DFT results

crystal  space group  case  theory  result
Ag4Co intermetallic  Ibam  [100] axis strained uniaxially by -0.75%  DFT-PBEsol  longest Ag–neighbour distance in the first coordination sphere 3.307 Å; average Poisson strain 0.300 %
Ag2PbGeO4  I222  -  DFT-r2SCAN  longest Ag–neighbour distance in the first coordination sphere 2.369 Å
ordered AgCd0.5Zn1.5GaS4  P1  -  DFT-HSE06  longest Ag–neighbour distance in the first coordination sphere 2.578 Å
Ir4AgCu intermetallic  Amm2  -  DFT-r2SCAN  longest Ag–neighbour distance in the first coordination sphere 2.794 Å
Ni2AgCu5 intermetallic  Pmm2  [100] axis strained uniaxially by -2%  DFT-r2SCAN  longest Ag–neighbour distance in the first coordination sphere 2.775 Å; average Poisson strain 0.732 %
ordered AgInS0.5Te1.5  C2  at 3 gigapascals  DFT-HSE06  longest Ag–neighbour distance in the first coordination sphere 2.780 Å; volume change -6.022 %
BaSrAgCuO4  Pmmm  -  DFT-r2SCAN  longest Ag–neighbour distance in the first coordination sphere 2.194 Å
AuAgK2Rb2P2  Pm  +0.75% equibiaxial strain in (010)  DFT-HSE06  longest Ag–neighbour distance in the first coordination sphere 2.457 Å; (010) out-of-plane strain -0.637 %
Ag2Zn2AlGaSe6  P1  -4.5% uniaxial strain along [010]  DFT-HSE06  longest Ag–neighbour distance in the first coordination sphere 2.652 Å; average Poisson strain 1.527 %
Ag2GeS3  Cmc2_1  [010] axis strained uniaxially by -1.2%  DFT-HSE06  longest Ag–neighbour distance in the first coordination sphere 2.613 Å; average Poisson strain 0.446 %
AgCuC4N6  Amm2  -  DFT-r2SCAN  longest Ag–neighbour distance in the first coordination sphere 2.039 Å
silver lanthanum gallium oxide Ag3LaGa2O6  C2/m  [100] axis strained uniaxially by +2%  DFT-HSE06  longest Ag–neighbour distance in the first coordination sphere 2.084 Å; average Poisson strain -0.468 %
Ag2SiO3  P212121  +0.8% uniaxial strain along [010]  DFT-r2SCAN  longest Ag–neighbour distance in the first coordination sphere 2.910 Å; average Poisson strain -0.341 %
HgAg2GeSOTe2  P1  -0.5% equibiaxial strain in (001)  DFT-PBEsol  longest Ag–neighbour distance in the first coordination sphere 2.952 Å; (001) out-of-plane strain 0.668 %
vanadium silver gold sulfide V4AgAuS8  Cm  at 1.5 gigapascals  DFT-r2SCAN  longest Ag–neighbour distance in the first coordination sphere 2.319 Å; volume change -2.135 %
AgCu2In5 intermetallic  Cm  -1.6% equibiaxial strain in (001)  DFT-r2SCAN  longest Ag–neighbour distance in the first coordination sphere 3.111 Å; (001) out-of-plane strain 3.274 %